DFT results

With r2SCAN, we obtain for Fe0.43Co0.34Ta0.08B0.15 glass (remark: a learned potential made the glass) a constant-volume specific heat (harmonic approximation, 100 K) of 0.199 J g⁻¹ K⁻¹, a constant-volume specific heat (harmonic approximation, 150 K) of 0.275 J g⁻¹ K⁻¹, a constant-volume specific heat (harmonic approximation, 200 K) of 0.320 J g⁻¹ K⁻¹, a constant-volume specific heat (harmonic approximation, 250 K) of 0.347 J g⁻¹ K⁻¹, a constant-volume specific heat (harmonic approximation, 300 K) of 0.364 J g⁻¹ K⁻¹ and a constant-volume specific heat (harmonic approximation, 400 K) of 0.384 J g⁻¹ K⁻¹. With r2SCAN+rVV10, we obtain for a-Sn20.1Si7.2Mg6.8Ga1.8O64.1 (remark: a learned potential made the glass) a constant-volume specific heat (harmonic approximation, 100 K) of 0.179 J g⁻¹ K⁻¹, a constant-volume specific heat (harmonic approximation, 150 K) of 0.275 J g⁻¹ K⁻¹, a constant-volume specific heat (harmonic approximation, 200 K) of 0.352 J g⁻¹ K⁻¹, a constant-volume specific heat (harmonic approximation, 250 K) of 0.412 J g⁻¹ K⁻¹, a constant-volume specific heat (harmonic approximation, 300 K) of 0.457 J g⁻¹ K⁻¹ and a constant-volume specific heat (harmonic approximation, 400 K) of 0.518 J g⁻¹ K⁻¹.